At the DFT-r2SCAN level, BePt on amorphous ZrO2 (remark: a learned potential made the glass; this method failed a lab check: effective work function on HfO₂) shows a Φm,eff of 4.15 eV.

At the DFT-r2SCAN level, LaSn on amorphous Al2O3 (remark: a learned potential made the glass; this method failed a lab check: effective work function on HfO₂) shows a Φm,eff of 3.46 eV.

At the DFT-r2SCAN level, the interface between Ir3Ti and Al2O3 (remark: a learned potential made the glass; this method failed a lab check: effective work function on HfO₂) shows a Φm,eff of 4.66 eV.

At the DFT-r2SCAN level, the interface between WSi and Al2O3 (remark: a learned potential made the glass; this method failed a lab check: effective work function on HfO₂) shows a Φm,eff of 4.17 eV.

According to DFT-r2SCAN, Y3Au on amorphous Al2O3 (remark: a learned potential made the glass; this method failed a lab check: effective work function on HfO₂) has a Φm,eff of 3.34 eV.

According to DFT-r2SCAN, the interface between MoSn and Al2O3 (remark: a learned potential made the glass; this method failed a lab check: effective work function on HfO₂) has a Φm,eff of 4.36 eV.

According to DFT-r2SCAN, the interface between HfIr and HfSiO4 (remark: a learned potential made the glass; this method failed a lab check: effective work function on HfO₂) has a Φm,eff of 4.25 eV.

At the DFT-r2SCAN level, the interface between Ca3Y and HfO2 (remark: a learned potential made the glass; this method failed a lab check: effective work function on HfO₂) shows a Φm,eff of 3.24 eV.

At the DFT-r2SCAN level, the interface between Pd and ZrO2 (remark: a learned potential made the glass; this method failed a lab check: effective work function on HfO₂) shows a Φm,eff of 4.96 eV.